| Crystal | System | Theory | Remark | Common logarithm of the forward reaction rate coefficient (per second, from the adsorbed state) at 250 °C |
|---|---|---|---|---|
| methylated amorphous SiO2 (a model of SiOCH), with 2.8 Si-CH3 and 1.4 OH per nm², carrying the product of O-H* + Ru(cymene)(chd) → O-Ru(cymene)(chd·H)* | reaction Ru(cymene)(chd·H)* + H2 → Ru(chd·H)(H2)* + cymene (with further changes of bonds), 1.45 nm² cell, gas at 10 Pa | transition-state theory on optB88-vdW//r2SCAN+rVV10 | not checked against measurements; a lower path may exist; one patch of a glass that a learned potential made; the slab may have a lower form; with estimated vibrations | -1.0 |